Calculated properties

- ZrWO5 in I4mm: GGA-PBE electron effective mass m* 0.44 m0
- CuAlC2O6 in R-3, rhombohedral: DFT-LDA electron effective mass m* 1.11 m0
- GeSi3O8 in Cmmm, +2.4% biaxial strain in the (001) plane, other dimensions held: GGA-PBEsol electron effective mass m* 0.38 m0
- strontium zinc oxide in Pnma, orthorhombic: PBE+D4 electron effective mass m* 0.31 m0
- ordered Sn0.75Ge0.25S0.125Se0.625Te0.25 in Pm, monoclinic: r2SCAN meta-GGA (remark: doubtful) electron effective mass m* 0.37 m0
- ordered CdTe0.5Se0.5 in Cm, monoclinic, -3% uniaxial deformation along [010]: r2SCAN+D3(BJ) electron effective mass m* 0.09 m0
- ScAl2GaO6 in R3, rhombohedral, under +3.38% shear between [1-100] and [0001]: DFT-LDA electron effective mass m* 0.45 m0
- T2-MgAl2C2 in P-3m1: DFT-LDA electron effective mass m* 0.37 m0
- Pb4Zr2Sb2O13 in Imm2, orthorhombic, at p = 9 GPa: GGA-PBE electron effective mass m* 0.35 m0
- GeSSe, sheet, on the lattice of SnSSe: GGA-PBE (remark: doubtful) electron effective mass m* 0.33 m0
- HfZr2SiO8 in Pmmm: r2SCAN meta-GGA electron effective mass m* 0.61 m0
- ordered Hf0.5Zr0.5NBr, 2D sheet, in-plane uniaxial ε = +6%, ⊥ shortest lattice translation, other dimensions kept constant: DFT-LDA electron effective mass m* 0.65 m0
- NaBaHfBiO6 in F-43m, -2.25% uniaxial strain along [110]: GGA-PBE (remark: doubtful) electron effective mass m* 0.35 m0
- β-silicon nitride, +2.4% uniaxial deformation along [1-100]: GFN1-xTB (tight binding) electron effective mass m* 1.26 m0 [experimental value: Si3N4 (amorphous): electron mass 0.5 m_e (film, approximate value)]
- aluminum arsenide, biaxially strained by -1% in the (001) plane: GGA-PBE electron effective mass m* 0.32 m0 [experimental value: unstrained AlAs (zincblende, F-43m): electron mass 0.35 m_e (300 K)]
- Li2AlInTe4 in I-4: mBJ electron effective mass m* 0.62 m0
- Mg2TiSiO6 in R3: GGA-PBEsol electron effective mass m* 2.09 m0
- SnSi5 in Imm2, orthorhombic, at p = 0.5 GPa: GGA-PBEsol (remark: doubtful: the gap is so narrow that the bands may be inverted) electron effective mass m* 0.26 m0
- vacancy-ordered double perovskite Cs2PtCl6 in Fm-3m, -1.5% biaxial strain in the (001) plane: WC electron effective mass m* 0.82 m0
- KGe2Br5 in I4/mcm: GGA-PBE (remark: doubtful) electron effective mass m* 0.39 m0
- ordered Hf0.25Zr0.75Se2 in P-4m2, tetragonal: r2SCAN+D3(BJ) electron effective mass m* 0.54 m0
- Sc2In2Al3N7 in Cm, monoclinic, biaxially strained by -0.75% in the (001) plane: GGA-PBEsol electron effective mass m* 0.80 m0
- Sc4InN5 in Immm, +1.2% uniaxial strain along [001]: GGA-PBEsol electron effective mass m* 0.30 m0
- Pb2ZnS2Se in P3m1, trigonal: revPBE electron effective mass m* 0.24 m0
- orthorhombic lead chloride, biaxially strained by +4.5% in the (001) plane: r2SCAN meta-GGA (remark: doubtful) electron effective mass m* 0.95 m0
- MnMgCl2Br2 in C2/m, monoclinic: rVV10 (remark: doubtful) electron effective mass m* 1.66 m0
- La2LuTaO7 in Cmmm, orthorhombic: r2SCAN meta-GGA electron effective mass m* 0.59 m0
- ordered Zr0.25Hf0.25Ti0.5O2 in P-1, triclinic: GGA-PBE electron effective mass m* 1.04 m0
- ScBi2FeO6 in R3, rhombohedral, biaxially strained by -1% in the (0001) plane: PBEsol+U (remark: doubtful) electron effective mass m* 2.39 m0
- ordered Zr0.5Ti0.5SnS4, 2D sheet, in-plane ε_xx = ε_yy = +1%: GGA-PBE (remark: doubtful: the gap is so narrow that the bands may be inverted) electron effective mass m* 0.46 m0
- ordered Sc0.75Al0.25N in C2/m, monoclinic: GGA-PBEsol (remark: doubtful: the gap is so narrow that the bands may be inverted) electron effective mass m* 0.26 m0
- PbMgSeTe in R3m, rhombohedral: rVV10 electron effective mass m* 0.30 m0